First-principles data

KAuTe$_{2}$ (P4/mbm), fixed KAuSe$_{2}$ cell | r²SCAN | minimum optical phonon frequency ω$_{min}$ at the Γ point (imaginary modes negative) 30.25 cm⁻¹
ICl (P2$_{1}$/c) | MACE-MPA-0+D3(BJ) (machine-learned potential) | minimum optical phonon frequency ω$_{min}$ at the Γ point (imaginary modes negative) 25.04 cm⁻¹
NaBrCl$_{2}$ (R-3m) | PET-MAD-S 1.6 (machine-learned potential) (remark: doubtful: it relaxed to a cell whose proportions differ from the given one's by over 8%) | minimum optical phonon frequency ω$_{min}$ at the Γ point (imaginary modes negative) -80.81 cm⁻¹
Li$_{2}$HfCl$_{6}$ (R-3), -1% axial strain in the [11-20] direction | HSE06+D3 | minimum optical phonon frequency ω$_{min}$ at the Γ point (imaginary modes negative) 86.80 cm⁻¹
Pb$_{2}$CGe (P3m1) | PET-MAD-S 1.6 (machine-learned potential) | minimum optical phonon frequency ω$_{min}$ at the Γ point (imaginary modes negative) 20.44 cm⁻¹
HfInSe (P4/nmm) | HSE | minimum optical phonon frequency ω$_{min}$ at the Γ point (imaginary modes negative) 42.95 cm⁻¹
FeSi-type RuSi | SOGGA11 | minimum optical phonon frequency ω$_{min}$ at the Γ point (imaginary modes negative) 167.5 cm⁻¹
Sr$_{2}$CuAl (R3m) | GGA-PBEsol | minimum optical phonon frequency ω$_{min}$ at the Γ point (imaginary modes negative) 70.28 cm⁻¹ | ab-plane electron-phonon resistivity at 300 K 48.87 uOhm cm | phonon-limited electrical resistivity ρ$_{c}$ at 300 K 49.36 uOhm cm | electron-phonon interaction constant lambda 0.439 | electronic mean free path at T = 300 K 5.253 nm
Al$_{5}$P$_{2}$As$_{3}$ (I-4m2), biaxially strained by -2% in the (110) plane | GGA-PBEsol | minimum optical phonon frequency ω$_{min}$ at the Γ point (imaginary modes negative) 73.55 cm⁻¹
Sr2CaBN3 (P4/mmm) | PET-OMAD-S (machine-learned potential) | minimum optical phonon frequency ω$_{min}$ at the Γ point (imaginary modes negative) 44.97 cm⁻¹
AlCoIrNi (Pmmm) | GGA-PBEsol | minimum optical phonon frequency ω$_{min}$ at the Γ point (imaginary modes negative) 143.9 cm⁻¹
Cu2Sb-type MnAlGe (P4/nmm), +2% biaxial strain in the (110) plane, other dimensions held | r²SCAN | minimum optical phonon frequency ω$_{min}$ at the Γ point (imaginary modes negative) 116.3 cm⁻¹
MgPb$_{2}$I$_{6}$ (C2/m), -3% axial strain in the [010] direction | HSE06+D3(BJ) | minimum optical phonon frequency ω$_{min}$ at the Γ point (imaginary modes negative) 12.17 cm⁻¹
Y$_{4}$In$_{3}$GaSe$_{2}$ (Pm), +0.8% axial strain in the [010] direction | r²SCAN | minimum optical phonon frequency ω$_{min}$ at the Γ point (imaginary modes negative) 57.32 cm⁻¹
YPb2SbO6 (C2/m), +3% shear strain between [001] and [010] | MACE-MPA-0 (machine-learned potential) | minimum optical phonon frequency ω$_{min}$ at the Γ point (imaginary modes negative) -38.66 cm⁻¹
In$_{4}$N$_{2}$PAs (I-4), biaxially strained by +1.5% in the (001) plane | PET-OMAD-S (machine-learned potential) | minimum optical phonon frequency ω$_{min}$ at the Γ point (imaginary modes negative) 71.44 cm⁻¹